crystal, space group, case, method, remark, result, observed
D022-TiGa₃, -, -, DFT-r2SCAN, -, net magnetic moment μ 0.0 μB/atom, -
Y₁₆Mg₃Ni₄Al, R3m, -, DFT-r2SCAN, the magnetic order is undecided, net magnetic moment μ 0.0 μB/atom, -
Ag₂CdGeTe₂Se₂, C2, -, Boltzmann equation in r2SCAN+rVV10, -, average phonon broadening relative to mode frequency at 300 K from the BTE with the r2SCAN functional 8.89 %, -
TbFeB, Pnma, -, DFT-r2SCAN, 4f moments left out, net magnetic moment μ 0.0 μB/atom, -
zinc-blende GaN, -, -, "r2SCAN, without spin-orbit coupling, over all directions", -, me* 0.18 m0, "electron mass = 0.15 m_e (zincblende, band edge)"
Y₂Ir₂In, Immm, -, DFT-r2SCAN, -, theoretical density 10.45 g/cm3; energy above the lowest-energy combination of other phases -24 meV/atom; cohesive energy Ec 5.82 eV atom⁻¹; DOS at EF 0.68 per eV per atom, -
ZnAlCrO₄, P4₁22, temperature: 300, Boltzmann equation in r2SCAN+U, -, average frequency-normalised phonon broadening at 300 K from r2SCAN+U Boltzmann transport calculations 0.68 %; wave-like tunneling fraction of the lattice thermal conductivity at 300 K from the Boltzmann transport equation with r2SCAN+U 1.58 %, -
SrGaGeH, P3m1, -, DD-RSH-CAM with spin-orbit coupling, -, calculated bandgap energy 0.9 eV, -
Nb3Ga2, P4/mbm, -, DFT-r2SCAN, -, net magnetic moment μ 0.0 μB/atom, -
Hf₄GaN₂, Cmcm, -, DFT-r2SCAN, -, calculated bandgap energy 0.0 eV, -
sulvanite Cu₃NbSe₄, P4̄3m, -, "an optimally tuned hybrid (PBE-based, with a spin-orbit correction)", -, "calculated Eg,dir − Eg,fund (OT hybrid functional) 0.55 eV", -
Sc₃VO₆, R3̄, -, DFT-r2SCAN, -, average volume per atom 11 Å3/atom, -